Calculated properties

the reaction Ti(CH3NCH2)(N(CH3)2)Cl2* → Ti(N(CH3)2)Cl2* + CH3NCH2* on Si-terminated C49-TiSi2(021) (axes a < c < b) / rev-vdW-DF2 / Ti-N bond length in the transition state (breaking bond): 3.12 angstrom / TS imaginary mode frequency with a frozen slab (absolute value): 125 cm⁻¹ / total net Bader charge of the adsorbed species in the TS geometry: -1.53 e / zero-point energy correction to the forward activation energy: -0.01 eV